Simulation summary

## cubic OsSi (space group Pm-3m), isolated 0.62 nm thick (110) slab, decomposed using atomic-sphere projections, conduction along [001] at 300 K, film of 3 atomic planes
r2SCAN results
layer-resolved ballistic conductance fraction (layer 1 from the top, mixed Os–Si plane): 39.7 %
layer-resolved ballistic conductance fraction (layer 2 from the top, mixed Os–Si plane): 20.7 %

## hexagonal GaN (space group P63mc), (10-10) cleavage through a layer of substitutional B on Ga sites, wurtzite phase, B areal density 1.51 nm⁻², i.e. 1 per 4 in-plane primitive cells, no net charge, cleavage between atomic layers separated by 1.84 Å, mixed Ga/N termination on each side
r2SCAN results
remark: not checked against measurements
segregation energy per B atom from the bulk to the relaxed fracture surface (negative for an embrittler): -1.81 eV
relative change in relaxed W_sep vs. the pure crystal: -11.8 %
relaxed W_sep (total for the two surfaces): 3.27 J m-2

## MgO (space group Fm-3m), Pt on Mg's site, charge +1, spin 1/2, about D4h symmetry, nucleus: Mg with 6 O at 2.07 to 2.18 Å, 4.24 Å from the atom with the most spin, mean of 4 alike
DD-PBE0 on HSE06 geometries results
remark: the isotropic part lacks core polarization
²⁵Mg isotropic hyperfine coupling constant: -0.48 MHz
anisotropic ²⁵Mg hyperfine coupling constant b (A∥ = a + 2b): -0.09 MHz

## trimethylsilylated amorphous SiO2 (2.1 OSi(CH3)3 nm⁻², 2.1 OH nm⁻²), etch step (*O)3Si(OH) + HF(g) + NH3(g) → (*O)3SiF + H2O(g) + NH3(g) (HF replacing OH, with NH3 as the proton's relay), Si center with Si-O distances of 1.60, 1.61, 1.62 and 1.65 Å before reaction, 1.62 Å bond cleaved, 1.45 nm² simulation cell
RPBE//r2SCAN+rVV10 results
remark: not checked against measurements; a proton is already shared or passed in the adsorbed state; one patch of a glass that a learned potential made; one site of one small amorphous model
ΔE_ads of the co-adsorbed reactant pair (negative if favorable): -0.34 eV

## hydroxylated monoclinic HfO2(-111) surface (2.3 terminal OH/nm², 2.3 bridging OH/nm²), C atom (in C10H24N3W; bonded to N and 3 C; C-N 1.44 Å, C-C 1.53 to 1.54 Å) of the adsorbed product of the step O-H* + W(NtBu)2(NMe2)2 → O-W(NtBu)2(NMe2)* + HNMe2, adsorption density 0.76 nm⁻²
r2SCAN ΔSCF on r2SCAN+rVV10 geometries results
remark: not checked against measurements; the product may have lower forms
core-level C 1s binding-energy shift (relative to C bonded to N and 3 C in gaseous W(NtBu)2(NMe2)2): 0.21 eV
initial-state part of the C 1s shift (relative to C bonded to N and 3 C in gaseous W(NtBu)2(NMe2)2): 0.98 eV
final-state (screening) part of the C 1s shift (relative to C bonded to N and 3 C in gaseous W(NtBu)2(NMe2)2): -0.77 eV

## P63mc 4H-SiC with 2.78% Mg occupancy of the C sublattice (1.3×10²¹ cm⁻³), periodic array of neutral dopants, site beside 4 Si (quasi-cubic), at the undoped r2SCAN lattice, site symmetry 1, no spin-orbit coupling
LAK on r2SCAN geometries results
remark: not checked against measurements; another form is close in energy, and other methods may prefer it
doping-induced shift of the lowest level of the split conduction band edge: -1.192 eV
spectral weight (split conduction band edge, lowest level): 13 %
conduction band edge shift ΔEc on doping (second-lowest split level): 0.002 eV
fraction of conduction-band-edge spectral weight in the second lowest of the split levels: 53 %
doping-induced shift of the third-lowest sublevel of the split conduction band edge: 0.382 eV
spectral weight of the third-lowest level of the split bottom of the conduction band: 21 %

## phosphosilicate glass with one P to eight Si (modelled as Si32P4O74), reaction P=O + HCl → P(Cl)-OH of one molecule with one P=O bond, at one 1.45 Å bond picked as typical, with the attacked P bonded to O at 1.45, O at 1.57, O at 1.58 and O at 1.58 Å, and the double bond's O to 1 P
r2SCAN+rVV10 results
remark: not checked against measurements; the glass is a bond-switching model
energy of the pre-reaction complex relative to the gas-phase molecule and the bare glass: -0.22 eV

## MgZnO2 (space group Pmc21), Co on Zn's site, an ordered alloy, with the pure elements as reservoirs
r2SCAN with HSE06 band edges results
remark: not checked against measurements
energy of defect formation with the Fermi level at the gap centre: 1.11 eV
favored charge state for the Fermi level at the gap center: 0.00 e

## Si(100)-(2×1):H with one H bonded to each Si of every dimer, gain peak (mostly the Si-H stretch of SiH bonded to three Si; the higher in wavenumber of 2 such) in the infrared difference spectrum (after less before, reacting groups only, field normal to the surface, 20 cm-1 line width) of the step Si-H* + CoCp2 → Si-C5H5* + CoH(C5H5), A_cell = 1.2 nm²
r2SCAN+rVV10 results
remark: not checked against measurements; the product may have lower forms
IR intensity gain per cell, expressed as a single line of equal peak height: 12 km/mol

## TS2 for Si–Ge bond cleavage in SiF3-Ge(SiH3)3 (SiGe cluster model) by aqueous OH⁻, 3 further explicit waters, etchant at 1 mol/L, associative path; at this point: Si-Ge breaks
B3LYP-D4/C-PCM results
Si–Ge(leaving group) distance: 3.230 angstrom
imaginary-mode frequency νi (magnitude): 56 cm-1

## CH2NH2* on Al/Ru-terminated RuAl(110)
r2SCAN+rVV10//rev-vdW-DF2 results
remark: the same calculation in rev-vdW-DF2 missed its lab check; the slab's lower magnetic state isn't used
formation energy referenced to gas-phase CH4, NH3 and H2: 0.32 eV

## gas-phase dissociation CoCl2(thf)⁺ → CoCl2⁺ + THF, thf: tetrahydrofuran
ωB97M-V//ωB97X-D3(BJ) results
remark: not checked against measurements
reaction energy for dissociation at 0 K: 2.83 eV

## zinc-blende GaAs (space group F-43m), Cu on Ga's site next to Ga on As's site, in its lowest form at each charge
HSEsol results
(−/2−) charge transition level above the VBM: 0.62 eV
shift per unit pressure of the (-1/-2) defect level measured from the valence band edge, ET − EV: 12 meV/GPa
d[EC − ε(-1/-2)]/dP: 98 meV/GPa

## indium gallium oxide (amorphous, 1 In per 2 Ga), O atom (bonded to 2 In and 2 Ga; 3.17 Å from the defect) at an O vacancy (charge 0; the missing O was bonded to 3 Ga; nearest metals Ga at 1.6 Å, Ga at 1.7 Å, Ga at 2.3 Å, Ga at 2.9 Å and Ga at 3.1 Å)
HSE06 on r2SCAN geometries results
remark: such values missed their lab check; a learned potential made the glass
¹⁷O QCC (C_Q): 2.06 MHz

## tetragonal GaAlSb2 (space group P-4m2), point defect As_Sb, ordered alloy
DD-RSH-CAM results
stable dopant charge state q (the only one): 0.00 e

## cubic CoSi (space group P213), chlorine diffusing interstitially, highest TS for 3D diffusion, Cl coordination: 2 Co + 3 Si, off-lattice host Co
r2SCAN results
lowest of the three local vibrational mode energies of Cl (host atoms fixed): 44 meV
Cl vibrational energy ħω (middle of three modes, frozen host lattice): 50 meV
ħω_max of the three Cl modes (fixed host): 57 meV